Simulation summary

| Compound | Symmetry | Case | Theory | Remark | Result | measured |
|---|---|---|---|---|---|---|
| AlNbRu₂ | Fm3̄m, No. 225 | Zr substitutional on Nb (ZrNb), 1 out of 8 | hybrid DFT (HSE06) | - | density of states within about 0.4 eV of the Fermi level 0.175 states/eV per atom | - |
| La₃PtTe₂ | I4/mmm, No. 139 | - | hybrid DFT (HSE06) | - | theoretical band gap 0.00 eV | - |
| AuSn3Sb | P21/c | (100) surface, 9.6 Å film | HISS | - | density of states within about 0.2 eV of the Fermi level 0.380 states/eV per atom | - |
| Y4HfN5 | I4/m | B substituting for N (next to 2 Hf and 4 Y), 1 in 15 | DFT (r2SCAN) | - | density of states within about 0.4 eV of the Fermi level 0.109 states/eV per atom | - |
| AuRh₂Y₃Zn₃ | P31m, No. 157 | - | hybrid DFT (HSE06) | - | density of states within about 0.4 eV of the Fermi level 0.441 states/eV per atom | - |
| FeGeOS | P212121 | (010) surface, 3.6 Å film | DFT (PBEsol) | - | mean distance to the nearest neighbour 1.926 Å; distance between the film's outermost nuclei 2.550 Å; shortest distance between two atoms 1.785 Å | - |
| BiCuMnSe₃ | P2₁/m, No. 11 | (001) surface plane, 16.5 Å thick film | hybrid DFT (HSE06) | not the ground state | ionization energy 5.66 eV | - |
| Al₂Cu₄Nb₅Rh₄Ti | Fmm2, No. 42 | - | PET-OMAD-S (machine-learned potential) | - | energy of formation -0.28 eV/atom | - |
| calcium selenate (CaSeO₄) | Cmce, No. 64 | - | r²SCAN+rVV10 | - | energy of formation -1.87 eV/atom | CaSeO4 (phase not stated): formation enthalpy = -265.25 kcal/mol (298 K) |
| CsRbPb2Br6 | P4/mmm | - | hybrid DFT (HSE06) | - | hole mass (harmonic mean over directions) 0.172 m_e; energy of mixing from CsPbBr3 and RbPbBr3 in the Pm-3m structure -0.029 meV/atom | - |
| Ru2RhAl3 | P4/mmm | (110) surface, 8.4 Å film | HISS+SOC | - | theoretical band gap 0.00 eV | - |
| AgBaGe₂Mg | I4̄m2, No. 119 | Sn substitutional on Ge (SnGe), 1 out of 10 | HISS | - | density of states within about 0.4 eV of the Fermi level 0.234 states/eV per atom | - |
| AgGaPdPt | P4mm, No. 99 | Zn substitutional on Pt (ZnPt), x_Zn = 10% | r²SCAN+D3(BJ)+SOC | - | density of states within about 0.4 eV of the Fermi level 0.285 states/eV per atom | - |
| CoPt₈ | I4/mmm, No. 139 | (110) surface plane, 5.8 Å thick film | DFT (r2SCAN) | - | work function 5.55 eV | - |
| InVO4 | Cmcm | Pd substituting for V, 1 in 6 | mBEEF | - | net spin moment of the cell 0.999 μB; largest spin moment on one atom 0.377 μB | - |
| Ag₂CuIn₄ | C2/m, No. 12 | (110) surface plane, 4.1 Å thick film | BEEF-vdW | doubtful | density of states within about 0.2 eV of the Fermi level 0.500 states/eV per atom | - |